{"formula": "orthorhombic Fe1 La1 Si2", "sg": "No. 63", "case": "(100) surface plane, 8.2 Å film", "xc": "HSE06", "magnetic moment per atom [μ_B/atom]": 0.72}
{"formula": "Fe3CoPt4", "sg": "P4/mmm", "xc": "WC", "magnetic moment per atom [μ_B/atom]": 1.54}
{"formula": "tetragonal Ge2 Np1 Rh2", "sg": "No. 139", "case": "(100) surface plane, 6.1 Å film", "xc": "PBEsol", "magnetic moment per atom [μ_B/atom]": 0.85}
{"formula": "tetragonal Al4 Cu3 Mn1", "sg": "No. 123", "case": "(110) surface plane, 8.2 Å film", "xc": "r2SCAN", "magnetic moment per atom [μ_B/atom]": 0.41}
{"formula": "monoclinic C1 Fe2 Si2 Tb2", "sg": "No. 12", "xc": "r2SCAN", "magnetic moment per atom [μ_B/atom]": 1.76}
{"formula": "orthorhombic Hf1 Mn2 O8 W1", "sg": "No. 65", "case": "(010) surface plane, 7.0 Å film", "xc": "PBEsol", "remark": "not the ground state", "magnetic moment per atom [μ_B/atom]": 0.67}
{"formula": "tetragonal N5 Ti2 V2 Zr1", "sg": "No. 139", "case": "(110) surface plane, 6.4 Å film", "xc": "vdW-DF-cx", "magnetic moment per atom [μ_B/atom]": 0.14}
{"formula": "cubic Hf1 Ir1 Mn1 Rh1", "sg": "No. 216", "case": "(110) surface plane, 8.9 Å film", "xc": "HSE06", "magnetic moment per atom [μ_B/atom]": 1.15}
{"formula": "trigonal Bi1 Cl6 Co1 Tl1", "sg": "No. 149", "case": "(11-20) surface plane, 13.4 Å film", "xc": "PBEsol", "magnetic moment per atom [μ_B/atom]": 0.33}
{"formula": "trigonal O6 Rh2 Sr1", "sg": "No. 162", "case": "(11-20) surface plane, 5.2 Å film", "xc": "PBEsol", "magnetic moment per atom [μ_B/atom]": 0.00}
{"formula": "Ti3FeCo2", "sg": "P4/mmm", "xc": "PBEsol", "magnetic moment per atom [μ_B/atom]": 0.25}
{"formula": "Hf2VSnSe8", "sg": "P2/m", "case": "sheet, 1 layer", "xc": "GAM", "remark": "not the ground state", "magnetic moment per atom [μ_B/atom]": 0.11}
{"formula": "orthorhombic Co2 Ni1 Pd6", "sg": "No. 69", "case": "(100) surface plane, 5.7 Å film", "xc": "PBEsol", "magnetic moment per atom [μ_B/atom]": 0.77}
{"formula": "tetragonal Ni1 Rh3", "sg": "No. 139", "case": "(100) surface plane, 5.6 Å film", "xc": "optPBE-vdW", "remark": "doubtful", "magnetic moment per atom [μ_B/atom]": 0.08}
{"formula": "tetragonal Al1 Fe2 Si1", "sg": "No. 123", "case": "(110) surface plane, 11.8 Å film", "xc": "MGGAC", "magnetic moment per atom [μ_B/atom]": 0.37}
{"formula": "monoclinic Cr2 S4 Zr1", "sg": "No. 12", "case": "(001) surface plane, 16.2 Å film", "xc": "BEEF-vdW", "magnetic moment per atom [μ_B/atom]": 0.87}
{"formula": "rhombohedral Ba1 F6 V1", "sg": "No. 166", "xc": "HISS", "magnetic moment per atom [μ_B/atom]": 0.12}
{"formula": "orthorhombic Co3 Ga4 Ir1", "sg": "No. 47", "xc": "LDA", "magnetic moment per atom [μ_B/atom]": 0.01}
{"formula": "VGeO4", "sg": "I41md", "case": "(110) surface, 4.4 Å film", "xc": "mBEEF", "magnetic moment per atom [μ_B/atom]": 0.17}
{"formula": "γ-MnO₂", "sg": "No. 12", "case": "(001) surface plane, 15.0 Å film", "xc": "r2SCAN", "remark": "not the ground state", "magnetic moment per atom [μ_B/atom]": 1.00}
{"formula": "Ni8Sb", "sg": "I4/mmm", "case": "(001) surface, 3.6 Å film", "xc": "MVS", "magnetic moment per atom [μ_B/atom]": 0.54}
{"formula": "trigonal Ag1 Au2 C3 Ni9", "sg": "No. 164", "xc": "PBEsol", "magnetic moment per atom [μ_B/atom]": 0.11}
{"formula": "orthorhombic Co1 In1 Ni1 Sb1", "sg": "No. 51", "xc": "r2SCAN", "magnetic moment per atom [μ_B/atom]": 0.29}
{"formula": "tetragonal Ge2 Mn1 Pd1 Sr1", "sg": "No. 119", "case": "(100) surface plane, 8.5 Å film", "xc": "rev-vdW-DF2", "magnetic moment per atom [μ_B/atom]": 0.63}
{"formula": "rhombohedral Hf1 Te6 V1 Zr1", "sg": "No. 146", "xc": "r2SCAN+D3(BJ)-ATM", "magnetic moment per atom [μ_B/atom]": 0.19}
{"formula": "trigonal Ni5 Pd1", "sg": "No. 164", "case": "(10-10) surface plane, 11.0 Å film", "xc": "r2SCAN+rVV10", "magnetic moment per atom [μ_B/atom]": 0.70}
{"formula": "tetragonal Co1 Pt8", "sg": "No. 139", "case": "(110) surface plane, 11.7 Å film", "xc": "r2SCAN", "magnetic moment per atom [μ_B/atom]": 0.42}
{"formula": "orthorhombic Co5 Ta3 Ti3 W1", "sg": "No. 44", "xc": "PBEsol", "magnetic moment per atom [μ_B/atom]": 0.34}
{"formula": "orthorhombic Ge1 Mn1 Zr1", "sg": "No. 62", "case": "(010) surface plane, 5.6 Å film", "xc": "vdW-DF-C09", "magnetic moment per atom [μ_B/atom]": 0.74}
{"formula": "orthorhombic Ag5 Ni1 Pt2", "sg": "No. 65", "xc": "HSE06", "magnetic moment per atom [μ_B/atom]": 0.13}
{"formula": "tetragonal O2 Pr2 Te1", "sg": "No. 139", "xc": "HSEsol", "magnetic moment per atom [μ_B/atom]": 0.80}
{"formula": "triclinic Cl3 H1 Mn1", "sg": "No. 2", "xc": "HISS", "remark": "not the ground state", "magnetic moment per atom [μ_B/atom]": 1.00}